Simulation summary

| compound | space group | system | functional | remark | highest zone-center phonon frequency [cm⁻¹] | experiment |
|---|---|---|---|---|---|---|
| zinc-blende CdSe | F$\bar{4}$3m | uniaxially strained by +3% along [001] | r2SCAN meta-GGA | without LO-TO splitting | 166 | unstrained CdSe (zincblende, F-43m): zone-centre TO phonon = 169 cm⁻¹ (300 K) |